First-principles data

With LC-ωPBE, we obtain for trigonal BaScO6I (P312) a calculated smallest valence-to-conduction band gap at the same k-point of 9.743 eV.